Computed values

formula  symmetry  theory  result
Ba2Pd3ZnSb4  P-4m2  r2SCAN+rVV10  total DOS at the Fermi energy calculated with SOC 0.35 per eV per atom
Y2CrPt9  P4/mmm  r2SCAN meta-GGA  total DOS at the Fermi energy calculated with SOC 0.90 per eV per atom; cohesive energy with SOC 5.58 eV per atom
Ba2SrBiO6  P-31c  r2SCAN meta-GGA  total DOS at the Fermi energy calculated with SOC 0.68 per eV per atom
Pd2SbTe  P-6m2  r2SCAN meta-GGA  total DOS at the Fermi energy calculated with SOC 0.49 per eV per atom
CsCu2PtCl8  R-3  r2SCAN+U+rVV10  total DOS at the Fermi energy calculated with SOC 0.50 per eV per atom
Hg3PF6  P-31m  r2SCAN meta-GGA  total DOS at the Fermi energy calculated with SOC 0.09 per eV per atom
La6IrSe3S2  C2/m  r2SCAN+rVV10  total DOS at the Fermi energy calculated with SOC 0.54 per eV per atom
SnTeSe3  P6_3mc  r2SCAN+rVV10  total DOS at the Fermi energy calculated with SOC 0.02 per eV per atom
Y2NiIrB2N2  P-4m2  r2SCAN meta-GGA  total DOS at the Fermi energy calculated with SOC 0.33 per eV per atom; cohesive energy with SOC 6.43 eV per atom
Ti3Ta3Sn2  R32  r2SCAN meta-GGA  total DOS at the Fermi energy calculated with SOC 1.23 per eV per atom
V12NiPt3  Pmmm  r2SCAN meta-GGA  total DOS at the Fermi energy calculated with SOC 1.07 per eV per atom; cohesive energy with SOC 5.14 eV per atom
Ni12ZnSn3  P4/mmm  r2SCAN meta-GGA  total DOS at the Fermi energy calculated with SOC 0.64 per eV per atom
RuRhPt2  R3m  r2SCAN meta-GGA  total DOS at the Fermi energy calculated with SOC 1.15 per eV per atom; cohesive energy with SOC 5.42 eV per atom
Hf2Ir  I4/mcm  r2SCAN meta-GGA  total DOS at the Fermi energy calculated with SOC 0.86 per eV per atom; cohesive energy with SOC 6.91 eV per atom
FePt8Al2  C2/m  r2SCAN meta-GGA  total DOS at the Fermi energy calculated with SOC 0.66 per eV per atom; cohesive energy with SOC 5.33 eV per atom
Mg4Ga5Sn  P4/mmm  r2SCAN meta-GGA  total DOS at the Fermi energy calculated with SOC 0.36 per eV per atom
Ca2IrSn2  C2/m  r2SCAN meta-GGA  total DOS at the Fermi energy calculated with SOC 0.52 per eV per atom
HfRhPdAu  Pmmm  r2SCAN meta-GGA  total DOS at the Fermi energy calculated with SOC 0.10 per eV per atom
Ca2PtSi3  P6/mmm  r2SCAN meta-GGA  total DOS at the Fermi energy calculated with SOC 0.26 per eV per atom; cohesive energy with SOC 4.72 eV per atom
Sc2PdAuGa4  Amm2  r2SCAN meta-GGA  total DOS at the Fermi energy calculated with SOC 0.25 per eV per atom
ZrPtZn3  P2_1/m  r2SCAN meta-GGA  total DOS at the Fermi energy calculated with SOC 0.46 per eV per atom; cohesive energy with SOC 3.52 eV per atom
Sc4Ru2GaSn  R-3m  r2SCAN meta-GGA  total DOS at the Fermi energy calculated with SOC 0.46 per eV per atom
Ti4Ta2Au3C3  C2/c  r2SCAN meta-GGA  total DOS at the Fermi energy calculated with SOC 0.38 per eV per atom
LaHfIr2Zn  I-4m2  r2SCAN meta-GGA  total DOS at the Fermi energy calculated with SOC 0.51 per eV per atom; cohesive energy with SOC 5.57 eV per atom
Y2HfPt2  P4/mbm  r2SCAN meta-GGA  total DOS at the Fermi energy calculated with SOC 0.78 per eV per atom; cohesive energy with SOC 5.91 eV per atom
RuSbAs  P2/m  r2SCAN meta-GGA  total DOS at the Fermi energy calculated with SOC 0.02 per eV per atom
LaAcTh2Sb4  P2/m  r2SCAN+rVV10  total DOS at the Fermi energy calculated with SOC 0.47 per eV per atom
Ni2AuIn  I-4m2  r2SCAN meta-GGA  total DOS at the Fermi energy calculated with SOC 0.52 per eV per atom
Ca3Y2ScTe6  C2/m  r2SCAN+rVV10  total DOS at the Fermi energy calculated with SOC 0.46 per eV per atom
Pt2AgZn2  P4/mbm  r2SCAN meta-GGA  total DOS at the Fermi energy calculated with SOC 0.26 per eV per atom
Pd2PtGe  Fmmm  r2SCAN meta-GGA  total DOS at the Fermi energy calculated with SOC 0.16 per eV per atom
Cu2ZnSbS4  I-42m  r2SCAN meta-GGA  total DOS at the Fermi energy calculated with SOC 0.41 per eV per atom